First-principles data

| Formula | System | Theory | Remark | Result |
|---|---|---|---|---|
| a-SiOC (9 at.% C, H-free, Si₄₂C₁₀O₆₄ supercell) | reaction Si-O + H2 → Si-H + H-O of one molecule with one Si-O bond, a single typical 1.61 Å bond between the attacked Si (bound to 4 O) and the leaving O (bound to 2 Si, bond angle 129°) | transition-state theory on r²SCAN+rVV10 | not checked against measurements; the glass is a bond-switching model; the attacked bond doesn't fully break; no tunnelling or back reaction | decadic logarithm of the kinetic prefactor in s⁻¹ with the zero-point vibrational term at 900 °C 12.4 |
| α-cristobalite SiO2(101) with 4.9 single silanols per nm² | etch step (*CH2)(*O)2SiF + HF(g) + H2O(g) → (*O)2SiF2 + *CH3 + H2O(g) (HF breaking the Si-C back bond, with H2O as the proton's relay; CH2 in place of one of the site's O neighbours), 1.63 nm² cell | ωB97M-V//r²SCAN+rVV10 | r2SCAN+rVV10 missed its lab check on barriers | intrinsic activation energy (relative to the adsorbed reactant) 2.33 eV; transition state energy with respect to the separated reactants 1.15 eV; activation energy of the reverse reaction, measured from the adsorbed products 2.17 eV |